Calculations on Y$_2$Ti$_2$Ge$_2$N (I4/mmm, tetragonal) with r2SCAN yield a second-order elastic constant C$_{11}$ of 217 GPa, a second-order elastic constant C$_{12}$ of 78.2 GPa, a second-order elastic constant C$_{13}$ of 50.6 GPa, a second-order elastic constant C$_{33}$ of 206 GPa and a second-order elastic constant C$_{66}$ of 100 GPa.
With r2SCAN, we obtain for La$_2$MnPd$_3$Sn$_4$ (P-4m2, tetragonal) a second-order elastic constant C$_{44}$ of 8.9 GPa.